Computed values

[B2GP-PLYP-D3(BJ)//ωB97X-D3(BJ)] the gas-phase ion-pair formation e⁻ + AlH2(NCO) → AlH(NCO)⁺ + H⁻ + e⁻ (remark: not checked against measurements): thermodynamic threshold (T = 0 K) = 10.27 eV
[r²SCAN + T-matrix and Boltzmann transport] 4H-CSi, substitutional Pd on the Si site (Pd_Si), 4H polytype, hexagonal silicon site, q = -1, 3 unpaired spins, without phonon-carrier scattering, orientation-averaged (remark: this method missed its lab check on dopants that give free carriers; the defect's scattering is probably a little low; leaves out scattering by the defect's spin or reorientation): concentration of defects at which the phonon thermal conductivity at room temperature falls by 10% = 1.4e+18 cm^-3, concentration of defects at which the phonon thermal conductivity at room temperature falls by 50% = 4.7e+19 cm^-3
[RPBE//rev-vdW-DF2] reaction Ti(CH3)2Cp2* → Ti(CH3)Cp2* + CH3* on Si-terminated C49-TiSi2(021) (axes a < c < b) (remark: this method puts whole depositions too far uphill): reaction energy E_rxn, non-interacting separate adsorbates = -0.62 eV
[RPBE] Ta(110) with 25% of its top-layer atoms replaced by Au (remark: the added element's arrangement is assumed): work function Φ = 4.27 eV
[ωB97M-V/SMD//B3LYP-D4] first transition state in the aqueous cleavage of the Si-O bond of SiF2-O in the ring SiF2O(SiH2O)2 (a cluster model of strained SiO2) by F⁻, 3 further explicit waters, etchant at 1 mol/L, associative path; at this point: Si-F forms: Wiberg bond index (WBI) for the Si-O bond to the departing group = 0.73, IAO net charge q(Si) of the central atom = 2.02 e, IAO partial charge of the leaving oxygen atom = -1.02 e, bond order (Wiberg) of the nascent Si–F bond = 0.16
[DFT-PBEsol] ZnO with 4.17% cation-site Sr doping in the layered-hexagonal (h-BN-type) phase, layers held planar, stress-free, Zn46Sr2O48 SQS supercell, one configuration (remark: not checked against measurements): energy difference from the wurtzite phase, E − E_wurtzite = 126.2 meV per formula unit
[DFT-r2SCAN] F segregated at the Σ5 (210)[001] symmetric tilt grain boundary in fcc Rh, solute concentration at the boundary of 1 atom/0.81 nm² (remark: only its sign was checked against measurements; the host has moments that may be an artifact): free-surface minus interface segregation energy per solute atom (Rice-Wang, negative = embrittling), with the most stable site on either fracture surface = -2.80 eV, Δ(2γ_int), solute at its most stable site on either fracture surface = -0.56 J/m²
[r²SCAN+rVV10] a-MoO3 with 4.1 OH/nm² (Mo native oxide model), tricarbonyl(trimethylenemethane)ruthenium adsorbed on a full inhibitor layer of acetic acid (bound by AcOH + OH* → C2H3O2* + H2O; 4.1 per nm²), A = 1.46 nm² per cell (remark: not checked against measurements; a structure isn't fully relaxed; one patch of a glass that a learned potential made; the reference layer relaxed to a lower form): molecular adsorption energy (negative if bound) = -0.61 eV
[HSE06 on r²SCAN geometries] amorphous In-Ga-Zn oxide (In:Ga:Zn = 2:1:1), O atom (bonded to 1 In, 1 Ga and 2 Zn; 2.99 Å from the defect) at an O vacancy holding two H (charge 0; as two H on metals; the missing O was bonded to 2 In and 2 Zn; nearest metals Zn at 2.0 Å, In at 2.1 Å, In at 2.2 Å, Zn at 2.5 Å and Zn at 3.4 Å) (remark: such values missed their lab check; a learned potential made the glass): NQCC C_Q for ¹⁷O = -1.23 MHz
[RPBE] asymmetric 90° grain boundary (1 0 0)/(0 1 0) in δ-Ni2Si (remark: not checked against measurements): GB energy = 0.83 J/m²
[RPBE//rev-vdW-DF2] SiF-covered Si-terminated tetragonal WSi2(112), in-plane cell area 1.24 nm² (remark: not checked against measurements; the surface itself rearranges; lies above a mixture of thinner and denser layers in rev-vdW-DF2): average formation energy per adsorbate at a coverage of 3.2 nm⁻², relative to gas-phase HF, SiH4 and H2 = -0.94 eV
[B2GP-PLYP-D3(BJ)//ωB97X-D3(BJ)] gaseous Se(CF3)Cl, name: chloro(trifluoromethyl)selenium (remark: not checked against measurements): vertical ionisation energy (VIE) = 9.84 eV, adiabatic ionization energy = 9.61 eV, vertical electron affinity (VEA) = 0.63 eV, EA_adiab = 2.09 eV, VDE (anion) = 3.44 eV
[r²SCAN+rVV10] charge-compensated Al-doped tetragonal ZrO2 (P42/nmc) with Al on 12.5% of cation sites and vacancies on 3.12% of O sites, stress-free, Zr28Al4O62 SQS supercell, one configuration (remark: not checked against measurements; the tetragonal cell is distorted, and is tetragonal only on average): bulk modulus K (VRH) = 205 GPa, Hill shear modulus, G_H = 84 GPa
[r²SCAN+rVV10] capacitor stack at 0 V (film: wurtzite AlN (0001), both electrodes: Co (0001)), 8 cation planes thick, hcp Co strained to fit the film, abrupt single-domain model, planes counted from the interface that the polarization points away from (remark: not checked against measurements; an electrode reconstructed): polar cation–anion offset (out of plane, cation plane no. 1) = 0.57 Å, polar cation–anion offset (out of plane, cation plane no. 2) = 0.59 Å, polar cation–anion offset (out of plane, cation plane no. 3) = 0.59 Å, polar cation–anion offset (out of plane, cation plane no. 4) = 0.59 Å, polar cation–anion offset (out of plane, cation plane no. 5) = 0.59 Å, polar cation–anion offset (out of plane, cation plane no. 6) = 0.59 Å
[binary-encounter-Bethe (BEB) theory on Hartree-Fock orbitals with an ωB97M-V threshold] gaseous Zn(vinyl)2, name: divinylzinc (remark: not checked against measurements): Maxwellian EII rate coefficient at kT_e = 2 eV = 4.7e-16 m³/s, Maxwellian EII rate coefficient at kT_e = 3 eV = 3.4e-15 m³/s, Maxwellian EII rate coefficient at kT_e = 5 eV = 2e-14 m³/s, Maxwellian EII rate coefficient at kT_e = 10 eV = 9.3e-14 m³/s
[HSE06-D3//r²SCAN+rVV10] InMe3 adsorbed on Ge(100)-(2×1), with one H on each dimer atom, coverage 0.78 per nm², reacted: split into InC2H6 (on Ge) and CH3 (on Ge), 1 In-C bond opened (remark: not checked against measurements; other products may be lower): reactive adsorption energy relative to the gas-phase molecule (negative = exothermic) = -1.03 eV
[r²SCAN+rVV10] a vacancy of Al paired with O in place of N at the 180° domain wall on (10-10) in wurtzite AlN, the zigzag inversion boundary IDB*, charge -2, defect at (0.333, 0.667, 0) and (0.333, 0.667, -0.5) of the non-polar parent's cell, one defect per 93 Å² of wall, wall moving held flat (remark: not checked against measurements; the defect partly reverses its neighbours; uncorrected for its images' field, which can attract the wall): ΔE‡ of the domain-wall step through the defect, easier direction = 1.810 eV, activation energy for the domain wall to step through the defect (harder direction) = 2.269 eV, E_a for domain-wall motion past the defect (overall, easy direction) = 3.440 eV, maximum cumulative energy rise as the domain wall passes the defect, harder direction = 4.305 eV
[r²SCAN+rVV10] bare Ru(0001), reaction CH3O3S* → CH3O2S* + O* at a full inhibitor layer of methanesulfonic acid (bound by MeSO3H → CH3SO3* + ½ H2; 5.7 per nm²), 1.57 nm² cell: d_TS(S–O) of the bond cleaved in the reaction = 1.96 Å, lower bound on the imaginary frequency of the transition state = 421 cm⁻¹
[DFT-HSE06] HfZrO4 (space group P-1), interstitial N, an ordered alloy (remark: the guest may have taken a host atom's site): nearest-neighbor N-Zr distance (charge state -3) = 2.07 Å
[CCSD(T)//ωB97X-D3(BJ)] gas-phase EI fragmentation pathway RuClBr2 + e⁻ → RuClBr + Br⁺ + 2e⁻ (remark: not checked against measurements): thermodynamic threshold (T = 0 K) = 13.59 eV
[r²SCAN+rVV10] H/O/TiN(111) with a full O layer on the next-layer N sites and an H:O ratio of 1:3, H sitting on O, reaction O-H* + butanal → O-(butanal·H)*, A = 0.93 nm² per cell (remark: not checked against measurements): ΔE, separated reactants → adsorbed products, annealed surface = -0.89 eV
[ωB97X-D3(BJ)] gaseous ZnCl(dmae)⁻, doublet, anion of: chloro(2-dimethylaminoethoxo)zinc: zero-point energy E_ZP = 3.948 eV
[r²SCAN+rVV10] (0001)-oriented β-Si3N4 covered by NH2 and NH species at respective areal densities of 6.0 and 6.0 per nm², etch step (*N)2(*NH)GeF + H2O(g) → (*N)2GeF(OH)···*NH2 (H2O adding across the Ge-N back bond (to *NH); Ge in place of the reacting Si atom), simulation cell of 1.50 nm²: E_HOMO − E_vac of the slab before reaction = -4.49 eV, LUMO level of the slab before the etch step (E_vac = 0) = -0.59 eV, Δμ_z per cell (TS − initial surface, z pointing out of the surface) = -0.07 e Å
[DFT-r2SCAN] monoclinic O2Zr (space group No. 14), N interstitial defect (N_i), charge +1, atom: N with 2 O at 1.46 to 1.51 Å and 2 Zr at 2.16 to 2.47 Å, part of the defect: ground-state partial charge on nitrogen from Bader analysis = -0.15 e